crystal & system & theory & remark & result \\
\hline
OH* → H* + O* on Al/Ru-terminated RuAl(110) & - & RPBE//rev-vdW-DF2 & not checked against measurements & Δ_rE for separately adsorbed species -0.53 eV \\
amorphous Al2O3 with 7.2 OH/nm² & reaction O-H* + TiCl4 → O-TiCl3* + HCl (first ligand exchange), 1.11 nm² cell & ωB97M-V//r²SCAN+rVV10 & not checked against measurements; one patch of a glass that a learned potential made; other bonds change too & energy of the separated products relative to the separated reactants -1.12 eV; product-complex energy relative to the separated reactants (products adsorbed, not yet desorbed) -1.30 eV; E_des (product) 0.19 eV \\
(10-10) face of AlN with no preadsorbed species & etch step CF3I(g) → CF2 (on 1 Al) + F (on 1 Al) + I (on 1 Al), where the CF2 is held only through its F, with no bond from its C to the surface (CF3I breaking its C-I bond), 0.93 nm² cell & r²SCAN+rVV10 & not checked against measurements; a far lower form of the product probably exists & reaction energy from separated reactants to product -1.22 eV \\
surface step Al(CH3)Cl* → AlCl* + CH3* on aluminum/copper-terminated η2-CuAl(001), cell axes b < c < a & - & RPBE//rev-vdW-DF2 & this method puts whole depositions too far uphill & Δ_rE for separately adsorbed species 0.16 eV \\
CCHCH2CHCCHCH2CO* → CCHCH2CHCCHCHCO* + H* on Pt(111) & - & RPBE//rev-vdW-DF2 & not checked against measurements & Δ_rE for separately adsorbed species -0.03 eV \\
otherwise adsorbate-free Si(001)-(2×1) capped by one monolayer of Ge & reaction SiH2Cl* → SiH2* + Cl* (decomposition of an adsorbed fragment; the group's Cl moves to a surface Ge atom that is three or more bonds from its site, and its Si atom bonds to a surface Ge atom that is two bonds from its site) at the two atoms of one dimer (Ge-SiH2Cl and Ge-Cl), 2.36 nm² cell & rev-vdW-DF2//r²SCAN+rVV10 & not checked against measurements; the reference surface relaxed to a lower form & energy change of the reaction 0.45 eV; energy of reaction to the product, lowest-energy site found 0.11 eV \\
Langmuir–Hinshelwood step HI* + F* → HF* + I* on the (0001) surface of Ru precovered with 11.8 F per nm² & 1.02 nm² cell & rev-vdW-DF2 & not checked against measurements; an adsorbed state may be short-lived & Δ_rE for separately adsorbed species -2.02 eV \\
O3(ads) → O2(ads) + O(ads) on Ir(111) at a PF3 precoverage of 2.9 nm⁻² & 1.03 nm² cell & rev-vdW-DF2 & not checked against measurements; a stray imaginary mode, so a lower structure may lie near; an adsorbed state may be short-lived; it may split as it lands & Δ_rE for separately adsorbed species -2.10 eV \\
a-LaAlO3 & reaction Al-O + NH3 → Al-NH2 + H-O of one molecule with one Al-O bond, at one 1.76 Å bond picked as typical, with the attacked Al bonded to 4 O, and the leaving O to 2 Al and 1 La at angles of 120° and 134° to the bond & rev-vdW-DF2 on r²SCAN+rVV10 geometries & the same calculation in r2SCAN+rVV10 missed its lab check on reaction energies; a learned potential made the glass; other bonds change too; the search is unsure in glasses with a metal; the attacked bond doesn't fully break & reaction energy ΔE referenced to the isolated molecule and the bare glass, negative if favorable 1.36 eV \\
W(110) with 0.9 Br per nm² on its terrace & etch step *WBr4 + *Br → WBr5(g) (the W is an adatom, and takes Br from the terrace), 1.13 nm² cell & RPBE//r²SCAN+rVV10 & not checked against measurements; its electronic state is in doubt & reaction energy to the most stable adsorbed product state found 1.00 eV \\
a-GeSe2 & reaction Ge-Se + HF → Ge-F + H-Se of one molecule with one Ge-Se bond, at one 2.56 Å bond picked for a low transition state, with the attacked Ge bonded to 2 Se, and the leaving Se to 2 Ge at an angle of 111° to the bond & PBE0-D3(BJ) on r²SCAN+rVV10 geometries & the same calculation in r2SCAN+rVV10 missed its lab check on reaction energies; a learned potential made the glass & reaction energy ΔE referenced to the isolated molecule and the bare glass, negative if favorable -0.13 eV \\
SiHF(ads) → SiH(ads) + F(ads) on HfSi(210) (Si termination, b < c < a setting) & - & r²SCAN+rVV10//rev-vdW-DF2 & not checked against measurements & Δ_rE for separately adsorbed species -0.14 eV \\